First-principles data

Formula  Symmetry  Case  Theory  Remark  Result
Au2Pt3Ti  Cmmm  -  BEEF-vdW  -  density of states within about 0.2 eV of the Fermi level 0.506 states/eV per atom
B2PuRu3  P6/mmm  -  AM05  -  density of states within about 0.2 eV of the Fermi level 1.384 states/eV per atom; spin polarisation near the Fermi level 62.94 %; largest spin moment on one atom 4.716 μB
CdCu2SSnTe3  Cm  -  DFT (PBEsol)  -  density of states within about 0.2 eV of the Fermi level 0.057 states/eV per atom
Co2NiPt  P4/mmm  -1.6% equibiaxial strain in (001)  OFR2  -  density of states within about 0.2 eV of the Fermi level 0.830 states/eV per atom; mean Fermi velocity 3.811 10⁵ m/s; spin polarisation near the Fermi level -56.95 %; largest spin moment on one atom 1.818 μB
La2O2P2PdZn  P-4m2  -  DFT (r2SCAN)  -  density of states within about 0.2 eV of the Fermi level 0.434 states/eV per atom
BaCuGa2  Cmcm  -  DFT (r2SCAN)  -  density of states within about 0.2 eV of the Fermi level 0.413 states/eV per atom; shear modulus (Hill average) 27.13 GPa; Young's modulus (Hill average) 69.38 GPa; Poisson's ratio (Hill average) 0.279; longitudinal speed of sound in a polycrystal 3.781 km/s; transverse speed of sound in a polycrystal 2.094 km/s
copper(II) chloride  -  2D sheet, +2.4% in-plane uniaxial strain perpendicular to the shortest lattice vector, other dimensions fixed  DFT (LDA)  -  density of states within about 0.2 eV of the Fermi level 1.029 states/eV per atom; largest spin moment on one atom 0.000 μB
P4Ta3  Immm  -  rSCAN  -  density of states within about 0.2 eV of the Fermi level 0.390 states/eV per atom
Cd3In  Pm-3m  -  hybrid DFT (HSE06)  -  density of states within about 0.2 eV of the Fermi level 0.294 states/eV per atom; mean Fermi velocity 16.29 10⁵ m/s
Hf4N4Nb  I4/m  -  DFT (PBEsol)  -  density of states within about 0.2 eV of the Fermi level 0.322 states/eV per atom
CHfSiW  R3m  under 5 GPa pressure  DFT (r2SCAN)  doubtful: the average over energy may be far from the value at the Fermi level itself, and can even change the other way  density of states within about 0.2 eV of the Fermi level 0.250 states/eV per atom
Hf4TiV  Amm2  -  DFT (PBEsol)  -  density of states within about 0.2 eV of the Fermi level 1.503 states/eV per atom; spin polarisation near the Fermi level -19.89 %; largest spin moment on one atom 1.370 μB
AlNTi2 MAX phase  -  -  optB88-vdW  -  density of states within about 0.2 eV of the Fermi level 0.464 states/eV per atom
AlNi5  P4/mmm  -  DFT (PBEsol)  -  density of states within about 0.2 eV of the Fermi level 1.209 states/eV per atom; spin polarisation near the Fermi level -39.87 %; largest spin moment on one atom 0.520 μB
AlMo4Ru5  P4/mmm  +1.5% shear deformation between [100] and [001]  DFT (PBEsol)  -  density of states within about 0.2 eV of the Fermi level 0.948 states/eV per atom; energy relative to the unstrained cell 1.555 meV/atom; shear stress 2.365 GPa
BaO6RhTe  P312  -  LDA+SOC  -  density of states within about 0.2 eV of the Fermi level 0.620 states/eV per atom; largest spin moment on one atom 0.544 μB; largest orbital moment on one atom, in size 0.164 μB